Y4Sb2PSe (P2/m), 121Sb Mössbauer spectrum
functional: r2SCAN+rVV10
⟨δ⟩ relative to InSb: 1.57 mm/s

Sr₂CuAu₃Ga₄ (P-4m2, #115)
functional: r2SCAN meta-GGA
absorptive part of the interband relative permittivity at 0.5 eV: 96
absorptive part of the interband relative permittivity at 0.75 eV: 39
absorptive part of the interband relative permittivity at 1 eV: 27
absorptive part of the interband relative permittivity at 1.25 eV: 24
absorptive part of the interband relative permittivity at 1.5 eV: 24
absorptive part of the interband relative permittivity at 2 eV: 18

Cs3HSe (Pmmn)
functional: r2SCAN+rVV10
minimum Cs–H interatomic distance: 2.98 angstrom
minimum Cs–Se interatomic distance: 3.50 angstrom

BaAl₃Ge (I4mm, #107)
functional: r2SCAN meta-GGA
absorptive part of the interband relative permittivity at 3 eV: 18
absorptive part of the interband relative permittivity at 5 eV: 4.9

β-GaSe (P63/mmc)
functional: r2SCAN+rVV10
valence-band separation Ev1 − Ev2: 1.07 eV

Na₃Ag₃W₂O₆F₆ (R-3, #148)
functional: r2SCAN meta-GGA
zz component of the F electric-field-gradient tensor in its principal axis system: 7.18 ×10²¹ V/m²
asymmetry parameter of the electric field gradient at F: 0.09

LiNiUSe₃ (P2₁/m, #11)
functional: r2SCAN meta-GGA
resistivity–mean free path product along the worst axis: 427 ×10⁻¹⁶ Ω m²
spin polarization of the current: 56 %

GdCu₂InO₄ (P-3m1, #164)
functional: r2SCAN meta-GGA
density of states effective mass for electrons: 0.58 m₀
NC (300 K): 1.1e+19 cm⁻³
energy difference from the first conduction band to the next with the same spin: 2.16 eV
hole effective mass: 3.4 m₀
mh* (DOS): 11 m₀
Nv at room temperature: 9e+20 cm⁻³

La₅Ru₂Ag (I4/mcm, #140)
functional: r2SCAN meta-GGA
volume-specific absorption cross-section σ_abs/V of a small sphere in H₂O (400–700 nm): 15 μm²/μm³
volume-specific absorption cross-section σ_abs/V of a small sphere in H₂O (700–1350 nm): 4.5 μm²/μm³

ScCrIr₄Ga₂ (P4/mmm, #123)
functional: r2SCAN meta-GGA
logarithmic volume derivative of the magnetic moment: 0.79
B: 228 GPa

Ta₄Nb₇ (P-1, #2)
functional: r2SCAN meta-GGA
stiffness matrix element C11: 238 GPa
stiffness matrix element C12: 157 GPa
stiffness matrix element C13: 156 GPa
stiffness matrix element C22: 241 GPa
stiffness matrix element C23: 158 GPa
stiffness matrix element C33: 241 GPa

TlSrInCl₆ (P-31c, #163)
functional: r2SCAN+rVV10
electron effective mass in the ab plane: 2.0 m₀
me* along c: 1.7 m₀